DFT results

At the DFT (PBEsol) level, hexagonal SrCaMg₄ (P6₃mc) shows a lattice constant a of 6.310 Å and a lattice constant c of 10.10 Å.
According to DFT (PBEsol), P substituting for C (site 1 of 5) in 15R-SiC (R3m) (1 in 20) has a lattice constant a of 3.109 Å, a lattice constant c of 38.16 Å, a mean distance from the doped site to its 4 nearest neighbours of 2.160 Å and a change in volume per atom of 2.885 %.
According to DFT (r2SCAN), N at the O position (N_O) (next to 1 Mg and 3 Zn) in trigonal MgZnO₂ (P3m1) (5.56% N-doped) has a lattice constant a of 3.277 Å, a lattice constant c of 5.097 Å, a mean distance from the doped site to its 4 nearest neighbours of 2.002 Å and a change in volume per atom of 0.336 %.
At the DFT (PBEsol) level, F substituting for N (next to 3 Ti and 3 Zr) in HfZrTiN3 (P3m1) (1 in 12) shows a lattice constant a of 3.147 Å, a lattice constant c of 7.688 Å, a mean distance from the doped site to its 6 nearest neighbours of 2.364 Å and a change in volume per atom of 1.328 %.
At the rVV10 level, I at the Te position (I_Te) (site 3 of 4) in trigonal WV₃S₄Te₄ (P3m1) (6.25% I-doped) shows a lattice constant a of 3.389 Å, a lattice constant c of 26.45 Å, a mean distance from the doped site to its 3 nearest neighbours of 2.706 Å and a change in volume per atom of 0.240 %.
According to DFT (PBEsol), Cd at the Ag position (Cd_Ag) in rhombohedral AgAu (R3̄m) (1 of 16 replaced) has a lattice constant a of 2.881 Å, a lattice constant c of 14.10 Å, a mean distance from the doped site to its 12 nearest neighbours of 2.895 Å and a change in volume per atom of 0.448 %.
According to DFT (PBEsol), cubic K₃BiO₃ (P2₁3) has a lattice constant a of 8.355 Å.
At the DFT (PBE) level, NiO (Fm-3m) (remark: not the ground state) shows a lattice constant a of 4.213 Å. Experimentally, it has a = 4.181 Å (rock salt).